Calculated properties

compound, case, method, remark, result
gaseous Se(NH2), name: amidoselenium, ωB97X-D3(BJ), -, d(Se–N) 1.775 Å
gaseous Se(NEtMe)2, -, PBE0-D3(BJ), -, "R(Se-N), central atom-ligand 1.828 Å; q_IAO of the central Se 0.43 e; net Bader charge on the Se center 0.74 e"
gaseous Se(NEtMe)(OH)⁺, "doublet, cation of: (ethylmethylamido)(hydroxo)selenium", ωB97X-D3(BJ), the ion is at best metastable, d(Se–N) 1.775 Å; d(Se–O) 1.739 Å; angle between the Se–N and Se–O bonds 100 degrees